Calculated properties

Q: What does DFT-r2SCAN give for a regular Si-N bond near the interface of Si3N4 on the polar faces of GaN (1.1 Å into the amorphous Si3N4 from interface 2, the N face, (000-1), of GaN against Si3N4, total charge 0, reaction: Si-N + HF → Si-F + H-N) (remark: one path at one site in one model; the bonds that change differ from those named; may include a change elsewhere in the stack; not checked against measurements)?
A: The EIS − E(site⁰) − E(HF, gas) is -0.54 eV, the relative energy of the transition state (zero: separated neutral site and HF gas molecule) is 2.38 eV and the ΔEFS vs. neutral site + HF(g) is -0.86 eV.

Task: estimate the DFT-r2SCAN result for O-vacancy defect near the interface between SiO2 and Si(001) (5.9 Å into the amorphous SiO2 from interface 1, total charge 0, reaction: Si-Si + HF → Si-F + H-Si) (remark: one path at one site in one model; not checked against measurements).
Answer: EIS − E(site⁰) − E(HF, gas) 0.66 eV, relative energy of the transition state (zero: separated neutral site and HF gas molecule) 1.31 eV and ΔEFS vs. neutral site + HF(g) -1.30 eV

Task: estimate the r²SCAN+rVV10 result for a regular Si-O bond near the interface of nitrided SiO2 on 4H-SiC(11-20) (0.7 Å into the amorphous SiO2 from interface 1, total charge 0, reaction: Si-O + HF → Si-F + H-O) (remark: one path at one site in one model; an end point may not be fully relaxed; not checked against measurements).
Answer: EIS − E(site⁰) − E(HF, gas) -0.26 eV, relative energy of the transition state (zero: separated neutral site and HF gas molecule) 0.85 eV and ΔEFS vs. neutral site + HF(g) 0.68 eV

Task: estimate the HISS result for a regular Al-O bond near the interface of Al2O3 on Ga-terminated GaAs(001) (1.2 Å into the amorphous Al2O3 from interface 1, the upper cation-terminated (001) face of GaAs against Al2O3, total charge 0, reaction: Al-O + HF → Al-F + H-O) (remark: one path at one site in one model; the bonds that change differ from those named; may include a change elsewhere in the stack; the start is hardly a minimum; not checked against measurements).
Answer: EIS − E(site⁰) − E(HF, gas) 0.81 eV